Calculated properties

## monoclinic CdGa2GeO6 in C2/c
HSE06 results
electron band mass: 0.31 m_e

## Zr4AuIn3 in P4/mmm, (110) surface, 6.6 Å film
r2SCAN+D3(BJ) results
vacuum work function: 3.90 eV

## tetragonal intermetallic Ti3Cu2 in I4/mmm, (110)-oriented surface, 8.7 Å film
HISS results
DOS within ~0.2 eV of E_F: 0.643 states/eV per atom

## NiWO4 in P2/c, Bi substituting for Ni, 1 in 4
optPBE-vdW results
remark: not the ground state; doubtful: it includes the strain energy of another functional's geometry
substitution energy E_sub: 0.18 eV